Calculated properties

We ran HSE06 hybrid DFT on Nb₆PtAl in Pm-3, cubic and found that its density of states within about 0.4 eV of the Fermi energy is 0.995 states/eV per atom.

When Lu_Ca in CaCo₃B₂ in P6/mmm, hexagonal (site fraction 1/6) is calculated with DFT (PBEsol), the density of states within about 0.4 eV of the Fermi energy is 0.525 states/eV per atom.

We ran vdW-DF-C09 on Pd₂Au₃CuSn₆ in C2/m, monoclinic and found that its density of states within about 0.4 eV of the Fermi energy is 0.360 states/eV per atom.

When neutral Va_S (site 1 of 2) in NbMo₃S₂Se₆ in P3m1, trigonal (36 atoms per supercell) is calculated with rMS-RPBEl, the density of states within about 0.4 eV of the Fermi energy is 0.294 states/eV per atom.

We ran r2SCAN+rVV10 on Ru_In in fluorite-type AuIn₂ (x_Ru = 12.5%) and found that its density of states within about 0.4 eV of the Fermi energy is 0.465 states/eV per atom, its near-E_F spin polarization is -16.41 % and its maximum local spin moment is 1.915 μ_B.

When TiAu₁₂Ag₃ in P4/mmm, tetragonal is calculated with DFT (PBEsol), the density of states within about 0.4 eV of the Fermi energy is 0.510 states/eV per atom, the near-E_F spin polarization is 12.29 % and the maximum local spin moment is 0.560 μ_B.

We ran rev-vdW-DF2 on LaIrRhAs2 in Cmme and found that its density of states within about 0.4 eV of the Fermi energy is 0.591 states/eV per atom.

We ran r2SCAN+SOC on Ti9Ta2Pd16 in Cm (close pair) and found that its density of states within about 0.4 eV of the Fermi energy is 0.716 states/eV per atom.